Computed values

[LDA] ordered Ge0.5Si0.5O2 [Cmmm], +1% [010] uniaxial strain (remark: doubtful: it includes the strain energy of another functional's geometry): strain-induced change in total energy = 4.110 meV per atom
[rigid-ion Morse (force field)] Sr3ZrTi2O9 [P4/mmm], -1.5% biaxial strain in the (001) plane: strain-induced change in total energy = 6.500 meV per atom, mean in-plane stress (negative in compression) = -5.538 GPa
[MACE-MPA-0 (machine-learned potential)] ClNi3PY2 [R3m], +1% [0001] uniaxial strain (remark: doubtful: it relaxed to a cell whose proportions differ from the given one's by over 8%): strain-induced change in total energy = 0.163 meV per atom, stress along the uniaxial loading direction (positive for tension) = 0.266 GPa
[GFN1-xTB (tight binding)] CNTi2 [P3m1], +1.2% [0001] uniaxial strain: strain-induced change in total energy = 1.526 meV per atom, stress along the uniaxial loading direction (positive for tension) = 3.840 GPa
[PBE] BaPbO3 [Imma], -1.5% uniaxial strain along [100]: strain-induced change in total energy = 1.761 meV per atom, stress along the uniaxial loading direction (positive for tension) = -2.196 GPa
[PET-MAD-S 1.6 (machine-learned potential)] W2MoN3 [R3], -1.6% biaxial strain in the (0001) plane: strain-induced change in total energy = 3.203 meV per atom, mean in-plane stress (negative in compression) = -2.710 GPa
[PBEsol+D3(BJ)] ordered Ga0.5In0.5As0.5Sb0.5 [R3m], +3% [0001] uniaxial strain: strain-induced change in total energy = 7.101 meV per atom, stress along the uniaxial loading direction (positive for tension) = 2.902 GPa
[r²SCAN] Mg2GaVP4 (magnesium gallium vanadium phosphide) [I-4], biaxial ε_∥ = -1%, (100) plane: strain-induced change in total energy = 1.027 meV per atom, mean in-plane stress (negative in compression) = -0.746 GPa
[MACE-MPA-0 (machine-learned potential)] FeGeSi [Fmmm], biaxial ε_∥ = +3%, (001) plane: strain-induced change in total energy = 19.84 meV per atom, mean in-plane stress (negative in compression) = 7.522 GPa
[SevenNet-l3i5 (machine-learned potential)] clinoenstatite (MgSiO3) [P21/c], -1.6% biaxial strain in the (010) plane: strain-induced change in total energy = 3.860 meV per atom, mean in-plane stress (negative in compression) = -3.647 GPa
[PBE] NaY2ScS4 (sodium yttrium scandium sulfide) [C2/m], +3% uniaxial deformation along [010], cell otherwise fixed: strain-induced change in total energy = 7.321 meV per atom, stress along the uniaxial loading direction (positive for tension) = 3.694 GPa
[SevenNet-0+D3(BJ) (machine-learned potential)] MgSn5O6 (magnesium tin oxide) [P4mm], biaxial ε_∥ = +1.6%, (001) plane: strain-induced change in total energy = 4.018 meV per atom, mean in-plane stress (negative in compression) = 2.223 GPa
[PBE] TiWO5 [Pmn21], -1% biaxial strain in the (001) plane: strain-induced change in total energy = 1.912 meV per atom, mean in-plane stress (negative in compression) = -2.305 GPa
[PET-OMat-S (machine-learned potential)] Bi2ScFeO6 (bismuth scandium iron oxide) [R3], biaxial ε_∥ = +1%, (11-20) plane: strain-induced change in total energy = 1.281 meV per atom, mean in-plane stress (negative in compression) = 1.524 GPa
[LDA] NaBa3BiO6 (sodium barium bismuth oxide) [R-3c], +2% uniaxial deformation along [1-100], cell otherwise fixed: strain-induced change in total energy = 2.696 meV per atom, stress along the uniaxial loading direction (positive for tension) = 2.813 GPa
[PBEsol] ordered Ta0.5Nb0.5N [P-6], biaxial ε_∥ = -0.5%, (0001) plane: strain-induced change in total energy = 1.279 meV per atom, mean in-plane stress (negative in compression) = -3.353 GPa
[rigid-ion Morse (force field)] GeO6Si2 [C222], +1% [100] uniaxial strain: strain-induced change in total energy = 0.550 meV per atom, stress along the uniaxial loading direction (positive for tension) = 1.191 GPa
[PBE] Si4Ge3Sn [Pm], +0.75% biaxial strain in the (100) plane: strain-induced change in total energy = 1.296 meV per atom, mean in-plane stress (negative in compression) = 1.253 GPa
[PET-OMat-S+D3(BJ) (machine-learned potential)] ordered In0.5Ga0.5S0.375Se0.625 [P3m1], +4.5% shear, axes [1-100] and [0001]: strain-induced change in total energy = 1.200 meV per atom, τ_shear = 0.285 GPa
[PET-OMat-S (machine-learned potential)] ordered MnNi2In0.5Ga0.5 [R-3m], -1.2% [1-100] uniaxial strain: strain-induced change in total energy = 0.081 meV per atom, stress along the uniaxial loading direction (positive for tension) = -0.342 GPa
[Tersoff (force field)] β-gallium nitride, +1.5% [111] uniaxial strain: strain-induced change in total energy = 2.534 meV per atom, stress along the uniaxial loading direction (positive for tension) = 4.779 GPa
[EAM (force field)] PtNi3Cu2Al4 [P3m1], +0.5% biaxial strain in the (10-10) plane: strain-induced change in total energy = 0.177 meV per atom, mean in-plane stress (negative in compression) = 0.384 GPa
[LDA] ordered Sn0.25Si0.25Ge0.5 [Cm], +2% uniaxial deformation along [100], cell otherwise fixed: strain-induced change in total energy = 3.795 meV per atom, stress along the uniaxial loading direction (positive for tension) = 2.609 GPa
[PBE] ordered Zn2Ge0.5Si0.5O4 [I-4], +2% [110] uniaxial strain: strain-induced change in total energy = 1.789 meV per atom, stress along the uniaxial loading direction (positive for tension) = 2.401 GPa